Computed values

Compound; System; Functional; Average bond length for the stretching mode [Å]
hydroxylated α-cristobalite SiO2(101) (single silanols, 4.9 OH/nm²); band of the O-H stretch of weakly hydrogen-bonded OH bonded to Si (one mode per cell) at the reacting site before the step O-HfCl3* + NH3 → O-HfCl2(NH2)* + HCl (earlier: HfCl4 binds at O-H and loses Cl as HCl), simulation cell of 1.6 nm²; DFT-PBEsol; 0.977